DFT results

monoclinic HfO2(001)/amorphous SiO2 stack, Hf atom (bonded to 6 O at 2.06 to 2.33 Å and 1 Si at 2.86 Å; 2.0 Å from the defect's centre; 0.9 Å into the monoclinic HfO2 from the interface) at an O vacancy (charge -1; spin moment 1 μB; 0.6 Å into the amorphous SiO2 from the interface) in a stack by HSE06 ΔSCF (remark: atoms' shifts narrowly missed their lab check; one small model of the interface; the mean of any spin-split line; the frozen core made Hf's shifts 21% too large in test molecules) → ΔE_B(Hf 4f) relative to the same atom in the defect-free system -1.74 eV